Calculated properties

crystal	space group	case	theory	remark	result
amorphous SiO2 with 4.1×10¹⁴ OH/cm²	-	reaction O-H* + HfCp(NMe2)3 → O-Hf(C5H5)(NMe2)2* + HNMe2 (HfCp(NMe2)3 = (cyclopentadienyl)tris(dimethylamido)hafnium) at a full inhibitor layer of benzotriazole (bound by benzotriazole + OH* → C6H4N3* + H2O; 2.1 per nm²), 1.45 nm² cell	rev-vdW-DF2//r2SCAN+rVV10	not checked against measurements; from a constrained structure, not a true saddle; one patch of a glass that a learned potential made; the slab has a lower form; the top may be a constrained point on the way into the layer	transition-state energy (relative to the separated reactants) -0.48 eV; shift of the transition-state energy by the inhibitor (inhibited less uninhibited surface, each at its best site) 0.98 eV
B at the Cu(111)/TiN(111) coincidence interface with N-terminated TiN	-	one solute atom per 0.66 nm², matched at 4:3 surface cells, rotated by 30°, TiN strained by -2.4% and -2.4%	GGA-PBEsol	the same calculation in r2SCAN missed its lab check; an idealized interface, with no sites tried inside the TiN	Rice-Wang change in the work of separation per solute atom (negative if embrittling) (solute on the TiN fracture surface) -2.31 eV
Mo	Im-3m	interstitial Cl, under 1 bar each of HCl and H2, if no compound forms	r2SCAN+rVV10 on rescaled r2SCAN geometries	not checked against measurements	log10 of the solubility in Cl atoms per host atom (100 °C) -100.2; log10 of the solubility in Cl atoms per host atom (400 °C) -57.7; log10 of the solubility in Cl atoms per host atom (800 °C) -37.8
gas-phase dissociative ionization e⁻ + GaEtCl → GaEt + Cl⁺ + 2 e⁻	-	-	ωB97M-V//ωB97X-D3(BJ)	not checked against measurements	thermochemical threshold energy at 0 K 15.98 eV